Calculated properties

Compound	Symmetry	System	Theory	Remark	Result
TmY7Ac8O24	P1	-	HSE06	4f levels left out	computed bandgap energy 5.33 eV
(NOF2)(BF4)	P1	-	BSE on r2SCAN	-	oxygen K-edge XANES linear dichroic signal 15.16 Mb; BSE core-exciton binding energy of the first O K-edge peak 7.2 eV
AgGa2Si2AsP4	C2	-	HSE06	-	computed bandgap energy 1.25 eV
Na3OI	Pnma	-	r²SCAN	-	volume per atom 23.1 Å³/atom
calcite-type aluminium orthoborate	-	-	r2SCAN's bands and phonons, by Fröhlich's formula	-	Fröhlich polaron coupling constant for the carrier type with stronger coupling, using phonons from r2SCAN 3.2
Ca2CuWO6	P-1	temperature: 300	r2SCAN+U	-	four-phonon contribution to the total scattering rate of heat-carrying phonons at room temperature (BTE, r2SCAN+U) 9.7 %; mean free path at which the normalized cumulative κph reaches 0.5 at room temperature in r²SCAN+U BTE calculations 23.9 nm
MgAlSiP3	C2221	-	r²SCAN	-	volume per atom 20.7 Å³/atom
Zn2InPS2	Pca21	-	HSE06	-	computed minimum direct band gap 2.49 eV; bandgap calculated with spin–orbit coupling (SOC) 2.47 eV